Crystal  Space group  Case  Method  Remark  Result  experiment
Ti₃Al (trititanium aluminide)  P6₃/mmc  -  PET-MAD-S 1.6 (machine-learned potential)  -  formation enthalpy -0.32 eV per atom  formation enthalpy = -23.5 kcal/mol, or -0.255 eV/atom (298 K)
MgRh2Zn3  P21/m  -  SevenNet-0 (machine-learned potential)  -  B0 120 GPa  -
Na₂LiRh₃S₆  R3̄  -  DFT (r2SCAN)  -  atomic volume 17.2 A^3/atom  -
Ta₂TiC₂Si  I4mm  neutral Ti vacancy, relative to the pure elements, supercell of 30 atoms  SevenNet-0 (machine-learned potential)  doubtful: it relaxed to a cell whose proportions differ from the given one's by over 8%  formation energy E_f 5.82 eV  -
Ca6Pd2Ge  P-62m  (10-10) surface, 20.1 Å film  DFT (r2SCAN)  -  workfunction 2.75 eV  -
Pt₂CuZn  I4/mmm  -  DFT-PBEsol  -  atomic volume 13.6 A^3/atom  -
Nb₁₀Mo  C2/m  neutral O in an interstitial position, calculated in a cell of 33 atoms  DFT (r2SCAN)  -  D(E) averaged from about 0.4 eV below to about 0.4 eV above EF 1.065 states/eV per atom  -
SrTa₂Nb₂O₆  P4/mmm  neutral O vacancy (2-fold site), relative to the pure elements, supercell of 33 atoms  DFT (r2SCAN)  -  formation energy E_f 5.69 eV  -
Pb₂Mg₂As₂O₈ClF  C2  -  DFT-PBEsol  -  atomic volume 14.5 A^3/atom  -
CaRhFeP2  F222  -  DFT (LDA)  -  D(E) averaged from about 0.4 eV below to about 0.4 eV above EF 0.563 states/eV per atom  -
ordered ZnS₀.₆₂₅Te₀.₃₇₅  Cm  neutral S vacancy (site 4 of 5), relative to the pure elements, supercell of 32 atoms  MS-B86bl  doubtful: it includes the strain energy of another functional's geometry  formation energy E_f 3.27 eV  -
Cd₂HgSeTe₂  C2  P-for-Te substitution, substituted fraction x = 1/8  hybrid DFT (HSE06)  doubtful: it includes the strain energy of another functional's geometry  substitutional energy 1.78 eV  -
(010) NaLi₂AsO₄ surface  Pmn2₁  thickness t = 10.4 Å  HISS  -  calculated lowest direct bandgap 6.860 eV  -
(101̄0) HfOsAs surface  P6̄2m  thickness t = 5.6 Å  hybrid DFT (HSE06)  -  D(E) averaged from about 0.2 eV below to about 0.2 eV above EF 0.408 states/eV per atom  -
(001) TaW₄Mo surface  P2₁/m  thickness t = 15.5 Å  DFT (r2SCAN)  -  average nearest-neighbour interatomic distance 2.676 angstrom; slab thickness d between the centres of the outermost atoms 14.06 angstrom; shortest interatomic distance d_min 2.537 angstrom  -
(010) HfTiSiGe surface  P2₁/m  thickness t = 7.4 Å  DFT-PBEsol  -  surface energy σ 1.91 J/m²  -
Ga8P5Sb3  R3  neutral Ga vacancy (next to 2 P and 2 Sb), 32-atom cell  hybrid DFT (HSE06)  -  calculated electronic gap between occupied and empty levels 0.000 eV  -
(010) MgCu₂SiSe₃Te surface  Cm  thickness t = 8.2 Å  HISS  -  VBM depth below vacuum 6.48 eV  -
Zr₂In₉  P3̄m1  Ta-for-Zr substitution, substituted fraction x = 1/6  HSE03  -  D(E) averaged from about 0.4 eV below to about 0.4 eV above EF 0.379 states/eV per atom  -
(100) Sc₂ZrAl₅ surface  I4/mmm  thickness t = 6.1 Å  mBEEF  -  workfunction 3.96 eV  -
CdZn₃Se₂Te₂  P3m1  Hg-for-Cd substitution, substituted fraction x = 1/4  mBEEF  doubtful: it includes the strain energy of another functional's geometry  substitutional energy 0.70 eV  -
TiTaAl₄  Cmcm  -  DFT-PBEsol  -  Debye characteristic temperature from elastic data 502.2 K  -
SrPd4Si2  P42/mnm  (001) surface, 7.5 Å film  hybrid DFT (HSE06)  -  calculated electronic band gap 0.00 eV  -
La₃Si₂N₃O₄  I4̄m2  neutral N interstitial, calculated in a cell of 60 atoms  hybrid DFT (HSE06)  -  calculated maximum bandgap in the neighbourhood of the Fermi energy 1.925 eV; calculated electronic gap between occupied and empty levels 1.925 eV; total magnetic moment per cell 1 Bohr magnetons; maximum spin magnetic moment on a single atom 0.224 Bohr magnetons  -